Relaxed structures from a DFT study of Fe on Al's site at the Al core of the 90° Shockley partial in AlAs (F-43m)

They can include metastable forms and reference structures, such as a clean host or a free molecule. Learned potentials proposed many of the starting structures, and made any amorphous part.

The defect in the dipole's cell (Al287As288Fe, charge -1, net moment 4 μB), relaxed in r2SCAN:
576
Lattice="19.6482 -19.728 0.0167 22.0094 19.728 -0.0284 0 0 16.0645" pbc="T T T"
Al 22.731 -16.023 0.011
As 15.681 -13.556 0.01
Al 18.009 -12.733 0.01
As 10.992 -10.264 0.022
As 17.98 -10.269 0.008
Al 20.303 -9.449 0.006
As 20.343 -6.986 0.006
As 27.229 -7.003 0.002
Al 22.661 -6.16 0.003
Al 29.538 -6.22 0.023
As 29.604 -3.75 0.018
As 8.528 -3.692 0.024
As 22.796 -3.695 0.001
Al 3.809 -2.874 0.032
Al 18.211 -2.869 0.001
As 18.584 -0.426 -0.005
Al 1.105 0.414 0.013
As 35.473 2.832 0.009
As 21.198 2.877 -0.004
Al 23.525 3.718 -0.006
Al 37.801 3.71 -0.015
Al 16.684 3.752 0
As 30.653 6.122 0.039
As 16.754 6.196 0.008
As 23.637 6.176 -0.001
Al 19.049 7.001 0.001
Al 25.966 6.998 0.005
Al 32.992 6.98 0.004
As 12.153 9.416 -0.01
As 19.067 9.453 0.006
As 26.003 9.458 0
Al 14.455 10.211 0.029
Al 21.367 10.285 -0.003
Al 28.329 10.299 0.012
As 21.323 12.743 -0.009
As 28.306 12.756 -0.003
Al 16.719 13.479 -0.003
Al 23.633 13.575 -0.009
Al 18.882 16.827 -0.025
As 3.43 -0.418 0.078
Al 7.902 0.371 0.082
Al 30.636 3.642 0.099
As 14.428 12.659 0.074
Al 31.92 -3.021 0.23
Al 13.967 0.607 0.254
As 32.475 -0.612 0.743
Al 11.64 0.586 1.365
As 34.777 -0.617 1.751
As 12.259 -3.574 1.861
As 28.852 -0.473 1.943
Al 24.374 0.432 1.935
As 10.966 2.922 1.923
As 16.975 -16.843 2.013
Al 19.293 -16.015 2.017
As 19.174 -13.557 2.016
As 26.063 -13.527 1.991
Al 14.481 -12.756 2.019
Al 21.487 -12.737 2.014
As 14.478 -10.276 2.013
As 21.452 -10.276 2.011
As 28.336 -10.28 1.997
Al 30.651 -9.53 2.01
Al 9.832 -9.383 2.033
Al 16.814 -9.445 2.017
Al 23.759 -9.45 2.012
As 30.642 -7.093 2.016
As 16.859 -6.976 2.021
As 23.79 -6.991 2.009
As 9.843 -6.901 2.019
Al 19.195 -6.158 2.015
Al 26.099 -6.187 2.007
Al 12.189 -6.053 1.952
As 19.335 -3.695 2.019
As 26.198 -3.722 2.001
As 5.04 -3.634 2.013
Al 35.148 -3.05 2.017
Al 21.672 -2.858 2.005
Al 28.503 -2.933 2.017
Al 14.692 -2.821 1.988
As 22.026 -0.408 1.987
Al 17.542 0.405 2.033
Al 39.321 0.432 1.968
As 4.215 2.883 2
As 17.768 2.868 2.008
As 24.697 2.881 1.992
Al 34.2 3.591 2.02
Al 6.487 3.747 1.963
Al 20.068 3.705 2.009
Al 27.062 3.689 2.002
Al 13.229 3.785 1.972
As 34.151 6.085 2.002
As 13.294 6.224 2.006
As 20.179 6.164 2.01
As 27.144 6.157 2.008
Al 8.712 7.004 1.958
Al 15.601 6.981 2.015
Al 22.487 7.003 2.008
Al 29.488 6.976 2.049
As 15.611 9.427 2.032
As 22.524 9.464 2.007
As 29.518 9.458 2.02
Al 17.906 10.25 2.015
Al 24.841 10.302 2.006
As 17.866 12.705 2.016
As 24.818 12.761 1.998
Al 20.157 13.547 2.001
Al 27.136 13.649 1.999
As 20.032 16.006 1.986
Al 22.323 16.847 1.981
As 21.984 19.305 1.984
Al 32.933 -6.313 2.123
Fe 7.382 -2.794 2.052
As 15.27 -0.425 2.066
Al 4.649 0.439 2.06
As 6.976 -0.354 2.203
As 31.766 2.785 2.154
As 32.889 -3.874 2.266
Al 31.081 0.415 2.477
As 11.796 -0.402 3.681
Al 11.187 -2.781 3.945
As 38.112 -0.424 3.918
Al 27.704 0.42 3.899
Al 35.739 0.418 3.887
As 20.439 -16.852 4.024
Al 22.743 -16.022 4.029
As 15.679 -13.565 4.022
As 22.627 -13.564 4.024
Al 18.008 -12.739 4.022
Al 24.929 -12.746 4.015
As 10.994 -10.273 4.033
As 17.982 -10.276 4.02
As 24.884 -10.291 4.017
Al 20.304 -9.455 4.019
Al 27.188 -9.499 4.009
Al 13.318 -9.395 4.014
As 27.185 -7.057 4.016
As 20.346 -6.993 4.018
As 13.341 -6.909 3.993
Al 29.5 -6.343 4.024
Al 22.66 -6.162 4.015
Al 15.698 -6.12 4.027
Al 8.703 -5.965 4.036
As 29.492 -3.921 4.008
As 36.28 -3.775 4.048
As 15.808 -3.654 4.036
As 22.79 -3.701 4.011
As 8.747 -3.48 4.023
Al 3.796 -2.883 3.988
Al 18.186 -2.852 4.023
Al 25.106 -2.877 4.006
As 3.434 -0.423 4.014
As 25.405 -0.42 3.977
Al 1.126 0.419 3.999
Al 14.083 0.384 4.04
Al 20.92 0.423 4.028
As 28.215 2.844 4.032
As 14.324 2.86 3.966
As 21.212 2.878 4.012
As 35.452 2.86 4.008
As 7.561 3.03 4.005
Al 16.619 3.683 4.007
Al 23.539 3.716 4.004
Al 37.797 3.702 3.986
Al 9.864 3.78 3.951
As 16.722 6.144 4.021
As 9.858 6.229 3.96
As 23.653 6.18 4.01
Al 12.154 7.01 4.008
Al 19.023 6.971 4.016
Al 25.981 7.014 4.013
Al 32.994 6.969 4.017
As 12.149 9.449 4.018
As 19.054 9.428 4.018
As 26.029 9.484 4.009
Al 14.463 10.202 4.047
Al 21.355 10.271 4.013
Al 28.36 10.349 4.016
As 21.316 12.73 4.008
As 28.372 12.83 3.996
Al 16.721 13.495 4.032
Al 23.625 13.566 3.998
As 23.488 16.021 3.995
Al 18.879 16.849 3.985
As 18.582 -0.409 4.08
Al 30.623 3.635 4.149
As 30.65 6.115 4.081
As 14.447 12.64 4.091
Al 8.015 0.618 4.248
Al 31.702 -3.046 4.268
As 31.19 -0.626 4.802
Al 10.343 0.595 5.364
As 28.878 -0.618 5.78
As 34.804 -0.482 5.927
Al 39.301 0.42 5.937
As 10.976 2.928 5.936
As 16.956 -16.853 6.024
Al 19.281 -16.026 6.03
As 19.165 -13.565 6.033
As 26.059 -13.521 6.041
Al 14.516 -12.719 6.03
Al 21.481 -12.744 6.033
As 14.495 -10.251 6.018
As 21.444 -10.283 6.03
As 28.337 -10.28 6.019
Al 23.751 -9.46 6.023
Al 30.646 -9.51 6.044
Al 9.836 -9.396 6.042
Al 16.829 -9.438 6.027
As 16.873 -6.976 6.021
As 23.775 -7.004 6.026
As 9.85 -6.914 6.035
Al 19.206 -6.159 6.025
Al 26.084 -6.216 6.025
Al 12.194 -6.057 6.025
As 26.159 -3.762 6.022
As 5.017 -3.69 6.005
As 19.345 -3.701 6.02
As 12.272 -3.573 6.031
Al 28.466 -3.039 6.005
Al 21.68 -2.864 6.021
Al 35.124 -2.948 6.037
Al 7.351 -2.817 5.989
As 22.042 -0.416 6.028
Al 24.357 0.444 6.004
As 4.216 2.871 6.024
As 17.746 2.865 6.02
As 24.682 2.892 6.019
Al 13.261 3.718 5.981
Al 20.06 3.695 6.016
Al 27.033 3.712 6.018
Al 6.487 3.756 6.036
As 13.289 6.174 6.002
As 20.174 6.158 6.022
As 27.135 6.174 6.027
As 34.198 6.163 6.024
Al 8.715 7 5.98
Al 15.591 6.966 6.031
Al 22.485 6.994 6.017
As 22.521 9.455 6.019
As 29.513 9.473 6.031
Al 17.907 10.235 6.028
Al 24.84 10.287 6.016
As 17.876 12.686 6.028
As 24.806 12.747 6.006
Al 20.16 13.552 6.013
Al 27.131 13.587 5.996
As 20.032 16.016 5.998
Al 22.324 16.856 5.997
As 21.998 19.316 5.974
As 30.64 -7.068 6.053
Al 32.941 -6.304 6.11
Al 14.672 -2.798 6.069
As 6.753 -0.415 6.103
Al 4.479 0.403 6.055
Al 17.377 0.417 6.074
Al 34.276 3.7 6.051
Al 29.477 6.997 6.063
As 15.608 9.415 6.053
As 32.906 -3.862 6.197
As 14.997 -0.349 6.187
As 31.944 2.836 6.173
Al 32.594 0.457 6.488
As 10.221 -0.406 7.675
Al 10.838 -2.788 7.93
Al 27.943 0.424 7.915
Al 35.961 0.397 7.888
Al 9.881 3.758 7.95
As 20.432 -16.855 8.041
Al 22.736 -16.028 8.043
As 15.681 -13.557 8.042
As 22.632 -13.563 8.04
Al 18.01 -12.733 8.043
Al 24.921 -12.702 8.035
As 17.98 -10.27 8.04
As 24.896 -10.25 8.034
Al 27.208 -9.461 8.027
Al 13.329 -9.425 8.032
Al 20.303 -9.449 8.039
As 13.374 -6.955 8.01
As 20.344 -6.986 8.038
As 27.229 -7.004 8.035
Al 22.662 -6.16 8.035
Al 8.619 -6.119 8.042
Al 15.722 -6.147 8.033
As 36.273 -3.799 8.025
As 8.517 -3.665 8.044
As 15.863 -3.691 8.033
As 22.797 -3.695 8.032
Al 3.828 -2.865 8.026
Al 18.217 -2.869 8.035
Al 25.117 -2.863 8.024
As 18.587 -0.425 8.027
As 25.563 -0.416 7.953
As 38.261 -0.436 7.975
Al 1.103 0.413 8.044
Al 20.902 0.426 8.015
As 35.474 2.831 8.041
As 7.625 2.874 8.014
As 21.199 2.878 8.028
As 28.245 2.864 8.005
As 14.403 3.011 8.016
Al 23.526 3.719 8.026
Al 37.801 3.709 8.018
Al 16.685 3.754 8.031
As 9.852 6.205 7.983
As 16.755 6.197 8.04
As 23.638 6.177 8.031
Al 12.158 6.974 8.011
Al 19.05 7.002 8.033
Al 25.967 6.997 8.036
Al 32.992 6.977 8.036
As 12.153 9.417 8.022
As 19.069 9.454 8.038
As 26.003 9.459 8.031
Al 21.369 10.286 8.028
Al 28.332 10.291 8.04
As 21.326 12.745 8.023
As 28.303 12.753 8.02
Al 16.719 13.479 8.03
Al 23.637 13.572 8.016
As 23.517 16.031 8.004
Al 18.881 16.827 8.01
As 10.994 -10.267 8.054
Al 29.537 -6.221 8.055
As 29.603 -3.751 8.05
As 3.437 -0.417 8.101
Al 7.926 0.394 8.07
Al 30.636 3.641 8.131
As 30.653 6.122 8.069
Al 14.455 10.211 8.061
As 14.428 12.659 8.106
Al 31.919 -3.021 8.262
Al 13.975 0.61 8.284
As 32.474 -0.612 8.775
Al 11.646 0.597 9.392
As 34.775 -0.618 9.783
As 12.263 -3.575 9.89
As 16.977 -16.844 10.045
Al 19.294 -16.016 10.05
As 19.174 -13.558 10.048
As 26.063 -13.529 10.025
Al 21.488 -12.739 10.047
As 14.48 -10.279 10.045
As 21.452 -10.278 10.044
As 28.336 -10.282 10.03
Al 30.65 -9.531 10.042
Al 16.817 -9.447 10.049
Al 23.758 -9.449 10.045
As 30.641 -7.094 10.048
As 23.79 -6.99 10.042
Al 19.198 -6.159 10.048
Al 26.099 -6.187 10.04
Al 12.197 -6.058 9.984
As 26.198 -3.722 10.034
Al 35.146 -3.05 10.049
Al 21.675 -2.858 10.037
Al 28.503 -2.934 10.05
Al 14.703 -2.819 10.019
As 28.851 -0.473 9.975
As 22.027 -0.407 10.02
Al 24.375 0.432 9.967
Al 39.321 0.431 10
As 4.225 2.866 10.032
As 10.967 2.927 9.953
As 17.769 2.869 10.04
As 24.697 2.881 10.024
Al 6.49 3.747 9.999
Al 20.069 3.706 10.041
Al 27.062 3.688 10.034
Al 13.232 3.787 10.004
As 34.152 6.081 10.033
As 13.295 6.226 10.038
As 20.18 6.165 10.042
As 27.144 6.156 10.041
Al 8.713 7.002 9.991
Al 15.602 6.982 10.047
Al 22.488 7.004 10.04
As 22.524 9.465 10.039
Al 17.907 10.251 10.047
Al 24.843 10.297 10.039
As 17.868 12.705 10.048
As 24.814 12.759 10.03
Al 20.159 13.548 10.033
Al 27.14 13.6 10.033
As 20.039 16.007 10.017
Al 22.331 16.848 10.012
As 21.987 19.304 10.016
Al 14.482 -12.759 10.051
Al 9.834 -9.394 10.064
As 16.863 -6.978 10.053
As 9.846 -6.905 10.051
As 5.032 -3.666 10.053
As 19.34 -3.696 10.053
Al 7.365 -2.796 10.088
As 15.273 -0.423 10.098
Al 4.645 0.416 10.088
Al 17.545 0.407 10.066
Al 34.2 3.588 10.052
Al 29.489 6.972 10.081
As 15.612 9.428 10.065
As 29.518 9.454 10.051
Al 32.932 -6.313 10.156
As 7.025 -0.346 10.216
As 31.765 2.785 10.186
As 32.887 -3.875 10.298
Al 31.08 0.415 10.509
As 11.789 -0.39 11.713
As 38.112 -0.425 11.949
Al 27.704 0.42 11.931
Al 35.738 0.417 11.919
Al 24.928 -12.747 12.049
As 24.884 -10.292 12.049
Al 27.188 -9.5 12.042
Al 13.32 -9.399 12.045
As 27.185 -7.058 12.048
As 13.345 -6.912 12.023
Al 22.661 -6.161 12.048
As 29.491 -3.922 12.041
As 22.791 -3.701 12.044
Al 25.106 -2.877 12.038
Al 11.203 -2.767 11.962
As 25.405 -0.42 12.009
Al 1.126 0.419 12.031
As 14.323 2.86 11.999
As 21.212 2.877 12.045
As 35.452 2.859 12.041
As 7.561 3.007 12.034
Al 16.619 3.683 12.04
Al 23.539 3.715 12.036
Al 37.797 3.701 12.018
Al 9.863 3.771 11.985
As 9.855 6.221 11.994
As 23.651 6.179 12.043
Al 12.152 7.006 12.041
Al 19.023 6.971 12.048
Al 25.98 7.01 12.046
Al 32.995 6.962 12.047
As 26.026 9.48 12.044
Al 21.356 10.271 12.047
As 21.317 12.73 12.04
As 28.364 12.814 12.039
Al 23.626 13.562 12.038
As 23.499 16.019 12.023
Al 18.877 16.848 12.014
As 20.443 -16.853 12.056
Al 22.748 -16.03 12.062
As 15.679 -13.566 12.054
As 22.629 -13.57 12.055
Al 18.008 -12.739 12.054
As 10.998 -10.281 12.061
As 17.982 -10.277 12.053
Al 20.304 -9.455 12.051
As 20.347 -6.993 12.05
Al 29.5 -6.344 12.056
Al 15.702 -6.122 12.058
Al 8.693 -6.004 12.065
As 36.279 -3.775 12.078
As 15.811 -3.656 12.067
As 8.716 -3.49 12.068
Al 3.803 -2.876 12.061
Al 18.189 -2.852 12.055
As 3.444 -0.422 12.052
As 18.583 -0.409 12.113
Al 14.085 0.385 12.072
Al 20.921 0.423 12.06
As 28.214 2.843 12.065
As 16.721 6.144 12.053
As 30.649 6.114 12.113
As 12.148 9.446 12.05
As 19.054 9.429 12.051
Al 14.462 10.201 12.08
Al 28.359 10.331 12.053
As 14.446 12.639 12.123
Al 16.72 13.494 12.064
Al 30.623 3.634 12.182
Al 31.701 -3.047 12.301
Al 8.038 0.603 12.318
As 31.189 -0.626 12.834
Al 10.359 0.59 13.433
As 28.878 -0.618 13.812
Al 28.467 -3.039 14.038
As 34.805 -0.482 13.959
Al 24.357 0.443 14.037
Al 39.301 0.42 13.967
As 10.977 2.929 13.973
Al 13.262 3.718 14.016
Al 20.058 3.694 14.049
As 13.289 6.173 14.035
Al 8.715 6.997 14.014
As 24.803 12.744 14.044
Al 20.159 13.552 14.047
Al 27.128 13.582 14.048
As 20.03 16.015 14.024
Al 22.321 16.855 14.027
As 21.999 19.316 14.004
As 16.956 -16.853 14.056
Al 19.281 -16.027 14.062
As 19.165 -13.566 14.064
As 26.061 -13.528 14.071
Al 14.515 -12.719 14.063
Al 21.48 -12.744 14.063
As 14.494 -10.251 14.051
As 21.444 -10.283 14.061
As 28.337 -10.282 14.051
Al 23.751 -9.46 14.055
Al 30.646 -9.511 14.077
Al 9.837 -9.406 14.067
Al 16.828 -9.438 14.059
As 30.64 -7.069 14.086
As 16.872 -6.977 14.054
As 23.775 -7.004 14.058
As 9.854 -6.927 14.057
Al 32.941 -6.305 14.143
Al 19.205 -6.159 14.057
Al 26.084 -6.216 14.058
Al 12.194 -6.06 14.05
As 26.159 -3.762 14.055
As 5.009 -3.695 14.062
As 19.344 -3.701 14.054
As 12.261 -3.574 14.052
Al 21.679 -2.864 14.054
Al 35.124 -2.948 14.069
Al 7.343 -2.83 14.091
Al 14.665 -2.798 14.093
As 6.75 -0.424 14.148
As 22.042 -0.416 14.06
Al 4.479 0.4 14.105
Al 17.375 0.416 14.106
As 4.216 2.869 14.06
As 17.745 2.864 14.053
As 24.682 2.891 14.052
Al 6.49 3.748 14.07
Al 27.033 3.711 14.051
Al 34.276 3.7 14.083
As 20.173 6.157 14.055
As 27.134 6.173 14.06
As 34.198 6.162 14.057
Al 15.59 6.965 14.063
Al 22.484 6.993 14.051
Al 29.476 6.994 14.097
As 15.608 9.414 14.085
As 22.52 9.454 14.053
As 29.513 9.469 14.068
Al 17.906 10.234 14.06
Al 24.838 10.285 14.052
As 17.875 12.686 14.06
As 32.906 -3.863 14.229
As 14.993 -0.35 14.219
As 31.943 2.836 14.206
Al 32.594 0.457 14.521
As 10.203 -0.419 15.725
Al 27.943 0.424 15.948
Al 35.962 0.398 15.919
As 13.37 -6.952 16.041
Al 10.815 -2.81 15.959
As 25.562 -0.416 15.986
As 38.262 -0.435 16.006
Al 20.9 0.425 16.047
As 7.624 2.866 16.046
As 28.245 2.864 16.037
As 14.402 3.008 16.05
Al 9.875 3.754 15.987
As 9.852 6.203 16.017
Al 12.157 6.973 16.045
As 23.496 16.031 16.031
As 20.43 -16.854 16.072
As 22.63 -13.559 16.07
Al 24.922 -12.703 16.065
As 24.897 -10.251 16.065
Al 27.208 -9.461 16.058
Al 13.326 -9.422 16.063
Al 8.627 -6.114 16.059
Al 15.718 -6.145 16.064
As 36.274 -3.8 16.056
As 15.854 -3.69 16.062
Al 25.117 -2.863 16.057
